Simulation summary

According to rev-vdW-DF2, NbHf$_2$S$_3$Te$_3$ (P3m1) has an average DOS within approximately ±0.4 eV of the Fermi level of 0.423 states/eV per atom.
According to DFT-PBEsol, the ordered Ta$_{0.375}$Nb$_{0.625}$(1 1 0) surface (P4/mmm) (9.3 Å thick) has a WF of 4.7 eV.
At the DFT-PBEsol level, substitutional W on the Ti site (W$_{\mathrm{Ti}}$) in ilmenite TiNiO$_3$ (1 in every 8 substituted) (remark: not the ground state) shows a total spin magnetic moment of the cell of 14 μ_B and a max. atomic spin moment m$_s$ of 1.469 μ_B.
According to N12, CoTeO$_3$ (Pnma) (remark: not the ground state; doubtful: it includes the strain energy of another functional's geometry) has a heat of formation of -0.8 eV/atom.
At the PET-OMAD-S (machine-learned potential) level, Sn$_2$Pb$_3$Se$_2$Te$_3$ (C2/m) (remark: without LO-TO splitting) shows a highest phonon wavenumber at q = 0 (without LO–TO splitting) of 120 1/cm.
At the DFT-r2SCAN level, the (101) surface of Ta2W3 (P4/mmm) (12.5 Å film) shows a WF of 3.8 eV.
According to v2-sregTM, VSiGe (P3$_1$12) has an average DOS within approximately ±0.4 eV of the Fermi level of 0.481 states/eV per atom.
According to vdW-DF-cx, a 2D sheet of MgS$_2$C$_2$O$_6$F$_6$ (R$\bar{3}$) (2 layers thick) has an E$_{vac}$ − E$_{CBM}$ of 1.3 eV.
At the DFT-PBEsol level, the (101) surface of Y5RhPd4 (P4/mmm) (10.1 Å film) shows a WF of 3.6 eV.
At the SevenNet-l3i5 (machine-learned potential) level, substitutional Li on the Pd site (Li$_{\mathrm{Pd}}$) in InPd$_2$Y$_2$ (P4/mbm) (1 in every 12 substituted) shows a substitution energy of 1.4 eV.
At the DFT (LDA) level, the CoV$_5$(0 1 0) surface (Cmmm) (6.1 Å thick) (remark: doubtful: it includes the strain energy of another functional's geometry) shows a surface formation energy of 3.5 J/m2.
At the DFT-HSE06 level, InK$_3$Br$_4$ (I4/mmm) shows a bulk elastic modulus of 15 GPa.